- ordered Hf<sub>0.5</sub>Zr<sub>0.5</sub>O<sub>2</sub> (Pc), complex of a hydrogen interstitial defect and hafnium-site gallium, polar orthorhombic phase, Hf and Zr in alternate (001) planes, charge -1, spin 1/2, about C1 symmetry, nucleus: O with 1 Hf at 1.98 Å and 1 Zr at 2.04 Å, 2.47 Å from the atom with the most spin: HSE (remark: this charge is never the stable one) Fermi contact hyperfine coupling a<sub>iso</sub> of ¹⁷O -44.5 MHz, anisotropic ¹⁷O hyperfine coupling constant b (A∥ = a + 2b) -5.41 MHz, ¹⁷O C<sub>Q</sub> 1.29 MHz, asymmetry parameter η 0.84, local spin population from Voronoi analysis 0.043 electrons, s-projected spin magnetization within the atom's PAW sphere 0.005 electrons
- α-Al2O3 (R-3c), Ca on Al's site next to a vacancy of Al, charge -3, spin 1/2, about C1 symmetry, nucleus: O with 4 Al at 1.87 to 2.05 Å, 2.74 Å from the atom with the most spin: r²SCAN on HSE06 geometries (remark: in a test radical the isotropic part was over 25% off the all-electron value) Fermi contact hyperfine coupling a<sub>iso</sub> of ¹⁷O -7.92 MHz, anisotropic ¹⁷O hyperfine coupling constant b (A∥ = a + 2b) -6.73 MHz
- HfO2 (Pca21), Ta on Hf's site, charge -1, spin 1, about C1 symmetry, nucleus: O with 3 Hf at 2.14 to 2.20 Å and 1 Ta at 2.17 Å, 2.17 Å from the atom with the most spin: HSE (remark: the electron may be partly the host's own) Fermi contact hyperfine coupling a<sub>iso</sub> of ¹⁷O 1.69 MHz, anisotropic ¹⁷O hyperfine coupling constant b (A∥ = a + 2b) 1.41 MHz, ¹⁷O C<sub>Q</sub> -1.07 MHz, asymmetry parameter η 0.74, local spin population from Voronoi analysis 0.062 electrons, local p-channel spin population (PAW-sphere projection) 0.008 electrons
- m-ZrO<sub>2</sub>, zirconium-site lanthanum, charge +2, spin 3/2, about C1 symmetry, nucleus: O with 1 O at 2.10 Å and 4 Zr at 2.22 to 2.45 Å, 8.09 Å from the atom with the most spin: r²SCAN on HSE06 geometries (remark: a lower, rearranged state exists; in a test radical the isotropic part was over 25% off the all-electron value) Fermi contact hyperfine coupling a<sub>iso</sub> of ¹⁷O -30.4 MHz, anisotropic ¹⁷O hyperfine coupling constant b (A∥ = a + 2b) -23.1 MHz